First-principles data

According to HSE06, Rh15Co8NiS32 in C2/m has an E_form of -0.78 eV atom⁻¹.